{"compound": "Sr14Al8Ge3", "space_group": "R-3", "system": "(10-11)-oriented surface, Sr2Al (out of Sr3Al2) termination above Al, from the bulk band edges", "method": "r2SCAN", "EA [eV]": 2.9}
{"compound": "cadmium selenide (CdSe)", "space_group": "P6_3mc", "system": "point defect Se_i, in the growth environment that most promotes this defect", "method": "r2SCAN+rVV10 with HSE06 band edges", "energy of defect formation with the Fermi level at the gap centre [eV]": 1.58}